DFT results

[r2SCAN] Sn4Pd3NiSr2 (space group P-4m2, no. 115): density = 7.51 g/cm³
[r2SCAN+rVV10] KSb4F13 (space group I4/m, no. 87): density = 4.70 g/cm³ [expt.: KSb4F13 (I-4): density = 4.32 g/cm³ (measured density)]
[r2SCAN+rVV10] SbPS4 (antimony thiophosphate) (space group P21/m, no. 11): density = 3.12 g/cm³
[r2SCAN] WCaSr2O6 (space group I4/m, no. 87): density = 5.94 g/cm³